First-principles data

[r2SCAN+rVV10] tetragonal P4mm BaTiO3 (001) grown on a SrO-terminated SrRuO3(001) bottom electrode and capped with an Ir(001) top electrode, in short circuit, 17 cation planes, TiO2-terminated, cubic perovskite SrRuO3 and fcc Ir electrodes strained to the film, abrupt single-domain model, P down, planes numbered from the top interface (remark: not checked against measurements): g(EF) for cation layer 13 = 0.00024 per eV per cation, g(EF) for cation layer 14 = 2.2e-05 per eV per cation, g(EF) for cation layer 15 = 0.0032 per eV per cation, g(EF) for cation layer 16 = 0.0012 per eV per cation, g(EF) for cation layer 17 = 0.059 per eV per cation
[r2SCAN+rVV10] Pt(001)/P4mm-BaTiO3(001)/Pt(001) junction in short circuit, 17 cation planes thick, ending in TiO2, fcc Pt strained to fit the film, abrupt single-domain model, with Hf in place of all the outermost cations at its top interface, polarized toward the top interface, reached by spontaneous reversal from the opposite polarity, planes counted from the interface that the polarization points away from (remark: not checked against measurements): g(EF) for cation layer 13 = 0.00045 per eV per cation, g(EF) for cation layer 14 = 0.00015 per eV per cation, g(EF) for cation layer 15 = 0.011 per eV per cation, g(EF) for cation layer 16 = 0.013 per eV per cation, g(EF) for cation layer 17 = 0.074 per eV per cation